Simulation summary

crystal, space group, system, functional, remark, result
hexagonal HfB₂, "P6/mmm, no. 191", F bound to the Hf vacancy, r²SCAN+rVV10 on rescaled r²SCAN geometries, not checked against measurements, log10 of the vacancies per host atom needed to trap half of the F (100 °C) -43.3; log10 of the vacancies per host atom needed to trap half of the F (400 °C) -24.6; log10 of the vacancies per host atom needed to trap half of the F (800 °C) -16.0
"hydroxylated bixbyite In2O3(111), with 3.4 bridging OH per nm²", -, "Si atom (in C4H12NSi; bonded to 2 H and N, and to O of the surface) of the adsorbed product of the step O-H* + SiH2(NEt2)2 → O-SiH2(NEt2)* + HNEt2, coverage 0.56 per nm²", HSE06 ΔSCF on r²SCAN+rVV10 geometries, "its lab check passed, but had no case like this; the product may have lower forms", "core-level Si 2p3/2 binding energy (from the vacuum level of the adsorbate-free surface, calibrated to one measured line) 105.27 eV"
gaseous YO(OH), -, name: hydroxooxoyttrium, G0W0@ωB97X-D3(BJ)//ωB97X-D3(BJ), not checked against measurements, "binding energy of occupied level 1 (counted from the highest, with levels of like energy grouped) 8.6 eV; binding energy of occupied level 2 (counted from the highest, with levels of like energy grouped) 9.0 eV; binding energy of occupied level 3 (counted from the highest, with levels of like energy grouped) 10.7 eV; binding energy of occupied level 4 (counted from the highest, with levels of like energy grouped) 15.0 eV; binding energy of occupied level 5 (counted from the highest, with levels of like energy grouped) 23.1 eV; binding energy of occupied level 6 (counted from the highest, with levels of like energy grouped) 28.3 eV"
hexagonal Ru, "P6₃/mmc, no. 194", "tungsten as a solute on the (0001) face, non-reconstructed (01-19) vicinal with terraces of mean width 10.5 Å bounded alternately by A and B steps, W dopant on a top-layer Ru site where the lower terrace meets the close-packed A step (square-faceted riser), line density 1 per 8.1 Å of step", RPBE on rescaled PBEsol geometries, -, magnetic moment of W 0.0 μB
"initially bare Al(100), after adsorbing 6.3 I per nm²", -, "removal of one surface atom as AlI(g), 1.27 nm² cell", rev-vdW-DF2//r²SCAN+rVV10, "not checked against measurements; a rebuilt layer, which a real surface needn't reach; an upper bound", "removal energy (at the easiest site found, with any ligands taken from the surface) 2.10 eV"
interstitially incorporated Ag in amorphous Ta₂O₅, -, "ground-state site in each structural model, averaged over models", DD-PBE0 on r²SCAN geometries, not checked against measurements; a learned potential made the glass, transition level above valence band (+2/+1) 1.32 eV
uncovered (111) face of copper, -, "C atom (bonded to 4 Cl) of intact adsorbed CCl4, adsorbed at an areal density of 1.14/nm²", RPBE ΔSCF on r²SCAN+rVV10 geometries, "its lab check passed, but had no case like this; at best metastable, as a reacted form is lower", "core-level C 1s binding energy (from the Fermi level, calibrated to one measured line) 288.30 eV"
gaseous SiCl2(SH), -, name: dichloro(sulfanyl)silicon, G0W0@ωB97X-D3(BJ)//ωB97X-D3(BJ), not checked against measurements, "binding energy of occupied level 1 (counted from the highest, with levels of like energy grouped) 8.9 eV; binding energy of occupied level 2 (counted from the highest, with levels of like energy grouped) 10.6 eV; binding energy of occupied level 3 (counted from the highest, with levels of like energy grouped) 10.8 eV; binding energy of occupied level 4 (counted from the highest, with levels of like energy grouped) 12.1 eV; binding energy of occupied level 5 (counted from the highest, with levels of like energy grouped) 12.4 eV; binding energy of occupied level 6 (counted from the highest, with levels of like energy grouped) 13.1 eV"
TiSi, Pnma, "Ni on Ti's site, rich limits set by the pure elements or spontaneous vacancies, ignoring other compounds", RPBE on r²SCAN geometries, not checked against measurements, "solution energy (Ti-rich, Ni from bulk Ni) 2.13 eV; solution energy (Si-rich, Ni from bulk Ni) 0.65 eV"
ferroelectric orthorhombic HfO₂, -, "Oᵢ, overall spin moment 0 μB when the defect charge is +2, 1 μB when it is +1, metastable arrangement when it is +2", HISS, one charge is never the lowest (negative U), mass-weighted displacement ΔQ between the charge states (+2/+1) 6.19 amu^½ Å; largest displacement of an atom between the charge states (+2/+1) 0.68 Å
Y-substituted perovskite SrZrO₃ (1 Y_Zr + 1 H_i per 8 f.u.), -, "lowest-energy config. found, stress = 0, SG P1, pseudocubic a ≤ b ≤ c", DFT-PBEsol, "not checked against measurements; the cell is polar, so this may be a frozen ferroelectric's response; includes local shifts around the defects", ionic polarization from formal charges 2.2 μC/cm²
Nb4N3, I4/mmm, "Cl migration by the interstitial mechanism, on the way Cl takes a site of N and pushes that atom out, in the fastest direction, along [001], under 1 bar each of HCl and H2, as if the solution stayed dilute and no compound formed", r²SCAN + harmonic transition-state theory, "not checked against measurements; the small cell strains the saddle, raising its energy; a lower path may have been missed", log10 of the permeability in atoms/(m s) (100 °C) -85.4; log10 of the permeability in atoms/(m s) (400 °C) -39.6; log10 of the permeability in atoms/(m s) (800 °C) -18.3
tetragonal CuAl₂, "I4/mcm, no. 140", "V solute, rich limits from the elemental reference phases or the onset of spontaneous vacancy formation, neglecting secondary compound phases", optB86b-vdW on r²SCAN geometries, the same calculation in r2SCAN missed its lab check; this route is in doubt, "equilibrium activation energy of diffusion by Al vacancies, from its most stable site (Cu-rich) 1.79 eV; equilibrium activation energy of diffusion by Al vacancies, from its most stable site (Al-rich) 2.13 eV"
HfO2/SiO2 on Si(001), -, Hf atom (bonded to 5 O at 1.91 to 2.17 Å; 2.5 Å from the defect's centre; at the SiO2/HfO2 interface nearest the channel's upper face) at an O vacancy (charge 0; 0.9 Å into the amorphous SiO2 from the SiO2/HfO2 interface nearest the channel's upper face) in a stack, DFT-HSE06, one small model of the interface; includes a wider rearrangement of the stack; its carriers may lie in a trap of the stack's own; atoms move off their sites; a lower structure may be missing, intrinsic-atomic-orbital (IAO) charge of Hf (ground state) 1.61 e
reaction of Al(CH₃)₃ with CH₃SH to form Al(CH₃S)(CH₃)₂ and CH₄ in the gas phase, -, -, transition-state theory with Eckart tunneling on PBE0-D3(BJ)//ωB97X-D3(BJ), the same calculation in ωB97M-V missed its lab check on rates, "log10 of the rate constant in cm³ molecule⁻¹ s⁻¹ (100 °C, high-pressure limit) -14.4; log10 of the rate constant in cm³ molecule⁻¹ s⁻¹ (200 °C, high-pressure limit) -14.3; log10 of the rate constant in cm³ molecule⁻¹ s⁻¹ (300 °C, high-pressure limit) -14.2; log10 of the rate constant in cm³ molecule⁻¹ s⁻¹ (400 °C, high-pressure limit) -14.1"
cubic diamond (C), -, "V_C–Si_C center, charge -1, spin 1/2, about C2h symmetry, nucleus: C with 4 C at 1.53 to 1.55 Å, 2.46 Å from the atom with the most spin, mean of 4 alike", r²SCAN on HSE06 geometries, -, net spin on the atom (in its Voronoi cell) 0.015 electrons
wurtzite GaN, P63mc, "Li on Ga's site, charge -2, C3v symmetry, local vibrational mode: the highest of 7, mostly of atoms other than the defect's Li, 2-fold degenerate", HSE06 at r²SCAN's lattice, may lie within the host's longitudinal optical band, harmonic wavenumber 764 cm-1
theta-Al₂O₃, -, "V_O–Si_Al center, charge 0, spin 1/2, on the Al site with 4 O at a mean 1.77 Å and the O site with 3 Al at a mean 1.79 Å, about C1 symmetry, nucleus: Si with 3 O at 1.70 to 1.75 Å and 1 Al at 2.45 Å, part of the defect, 3.27 Å from the atom with the most spin", DD-PBE0 on HSE06 geometries, -, net spin on the atom (in its Voronoi cell) 0.152 electrons
4H-SiC, P63mc, "C on Si's site next to Sc on Si's site, in its lowest form at each charge", DFT-r2SCAN, not checked against measurements, lowest principal value of the elastic dipole (positive if it expands the crystal) (charge 0) -2.6 eV; middle principal value of the elastic dipole (positive if it expands the crystal) (charge 0) 2.2 eV; highest principal value of the elastic dipole (positive if it expands the crystal) (charge 0) 18.9 eV
reaction of NbCl₅ with HBr to form NbBrCl₄ and HCl in the gas phase, -, -, transition-state theory with Eckart tunneling on PBE0-D3(BJ)//ωB97X-D3(BJ), the same calculation in ωB97M-V missed its lab check on rates, "log10 of the rate constant in cm³ molecule⁻¹ s⁻¹ (100 °C, high-pressure limit) -14.9; log10 of the rate constant in cm³ molecule⁻¹ s⁻¹ (200 °C, high-pressure limit) -14.5; log10 of the rate constant in cm³ molecule⁻¹ s⁻¹ (300 °C, high-pressure limit) -14.2; log10 of the rate constant in cm³ molecule⁻¹ s⁻¹ (400 °C, high-pressure limit) -13.9"
aqueous-phase Si–Cl bond breaking induced by the HF₂⁻ ion in Si(SiH₃)₃–Cl (model cluster for halogen-etched silicon), -, "4 additional explicit water molecules, 1 M etchant, associative mechanism", PBE0-D3(BJ)/SMD//B3LYP-D4, "this method missed its lab check; the change with temperature is unreliable; rough, as its top isn't a saddle", "log10 of the Eyring rate per bond in s⁻¹ (80 °C, 1 mol/L of etchant) 7.0"
tetragonal TaP, "I4₁md, no. 109", "freestanding 2.85 nm thick membrane with (001) surface orientation, made, 20 atomic layers thick, inequivalent surfaces, Ta termination on top", PBEsol on rescaled r²SCAN geometries, not checked against measurements, excess energy over the bulk crystal (0 K) 0.187 eV/atom; excess energy per nominal surface area (0 K) 2.75 J/m²
diffusion of the pair of substitutional S and a vacancy on Sc sites along the Σ5 (310)[001] symmetric tilt grain boundary in L12 Al3Sc, -, -, DFT-r2SCAN, not checked against measurements; a path might leave an antisite behind; a lower path may exist, migration barrier (along [1-30]) 3.72 eV
"polar orthorhombic Hf₀.₅Zr₀.₅O₂ (Pca2₁) with N on 3.12% of anion sites, charge-compensated by vacancies on 1.56% of O sites", -, "0% biaxially strained (001) film, disorder represented by a single Hf₁₆Zr₁₆O₆₁N₂ SQS, concerted polarization flip via Pbcm as the oxygens pass between cations from one side of their plane to the other", DFT-r2SCAN, not checked against measurements, "switching barrier 178.5 meV per formula unit; energy of the reversed state relative to the start, with the dopants left in place 17.6 meV per formula unit; spontaneous polarization (half the charge switched along c) 68.2 μC/cm²"
fluorinated rutile SnO₂(110) surface with F coverage of 9.3 nm⁻², -, "reaction Sn* + F* + CH3SH(g) → Sn(SCH3)* + HF(g) at a top Sn atom (originally bonded to 5 O and 1 F), surface unit cell of 1.29 nm²", rev-vdW-DF2//r²SCAN+rVV10, not checked against measurements; a structure isn't fully relaxed; its electronic state is in doubt; sensitive to the slab's thickness, reaction energy of the ligand's uptake -0.32 eV
"AlN in the flat-layer P6_3/mmc-type hexagonal structure (planarity imposed), with Mg on 16.7% and Zr on 16.7% of cation sites", -, "in-plane cell vectors of the wurtzite phase's (0001) plane scaled by -3% biaxial strain, one special quasi-random Al₃₂Mg₈Zr₈N₄₈ cell", r²SCAN+rVV10, -, volume per cation site 20.36 Å³; c/a ratio 1.510; mean in-plane stress (positive if tensile) -42.8 GPa
Ti(0001) + 0.8 Br nm⁻² (terrace), -, "etch step *Ti + *Br → TiBr(g) (the Ti is an adatom, and takes Br from the terrace), surface unit cell of 1.19 nm²", RPBE//r²SCAN+rVV10, not checked against measurements; its electronic state is in doubt; r2SCAN+rVV10's magnetism here may be an artefact, "reaction energy (to the adsorbed products, before desorption) 0.00 eV"
dissociation of adsorbed MoCl₅ into adsorbed MoCl₄ and adsorbed Cl on the Si-terminated (110) surface of Mo₃Si precovered with 7.4 Cl per nm², -, 1.35 nm² surface supercell, harmonic transition-state theory on RPBE//rev-vdW-DF2, "the layer rearranges into a higher form than its reference, and a lower one may exist; may be too fast, as any rise to the separated fragments isn't counted; the reactant is unbound in this method, so this means little", log10 of the forward rate constant in s⁻¹ (200 °C) -18.9; log10 of the forward rate constant in s⁻¹ (300 °C) -13.9; log10 of the forward rate constant in s⁻¹ (400 °C) -10.4
alpha-quartz SiO₂, "P3₂21, no. 154", "P_Si–C_O center, total magnetic moment 1 μB for q = 0 and 0 μB for q = -1", DFT-r2SCAN, -, mass-weighted displacement ΔQ between the charge states (0/-1) 1.83 amu^½ Å; largest displacement of an atom between the charge states (0/-1) 0.17 Å
amorphous In-Ga-Zn oxide (In:Ga:Zn = 1:1:2), -, "O atom (bonded to 2 In and 1 Ga; 3.96 Å from the defect) at interstitial H (charge -1; as a hydroxyl; nearest metals Zn at 2.5 Å, Zn at 2.6 Å, Ga at 2.7 Å, In at 2.9 Å and Zn at 3.0 Å)", DFT-r2SCAN, "not checked against measurements; a learned potential made the glass; metals trap two of the electrons, and in HSE06 such forms are almost never as stable as charge +1; includes a lasting rearrangement of the glass; without the cell's charged background, about 0.2 eV higher per unit of positive charge; with the core hole its sign may differ", initial-state O 1s binding-energy shift (relative to its element's mean in the defect-free film) -0.11 eV; initial-state O 1s binding-energy shift (relative to the same atom without the defect) 0.05 eV
beta-Ga2O3, C2/m, "As on Ga's site, on the Ga site with 4 O neighbours at a mean 1.84 Å, net spin 0 μB at charge +2 and 1 μB at charge +1", HISS + one-dimensional multiphonon theory with HSE06 coupling, "one charge is never the lowest (negative U); from an extrapolated curve; other routes probably dominate; such values missed their lab check badly, and real capture can be far faster", direct multiphonon capture cross-section at 300 K (electron capture at charge +2) 2.3e-15 cm²
unmodified α-Fe₂O₃(01-12) surface, -, "reaction Fe(OCH3)2* + CH3OH(g) → Fe(OCH3)3* + H* (on O) at a top Fe atom (originally bonded to 5 O), surface unit cell of 1.35 nm²", rev-vdW-DF2//r²SCAN+rVV10, not checked against measurements, reaction energy of the ligand's uptake -1.04 eV